Calculated properties

1. adsorbed HCOOH on amorphous SiO$_2$ at an OH coverage of 4.1 groups per nm², coverage 0.69 per nm², intact: r²SCAN+rVV10 (remark: this method missed its lab check; one small patch, and a learned potential made the glass; the surface is metastable, as it has a lower form) E$_{ad}$ (negative values indicate attraction to the surface) -0.92 eV